We ran r2SCAN+rVV10 on Tb2GeBr2 (P-3m1) and found that its volume is 29 Å³ per atom.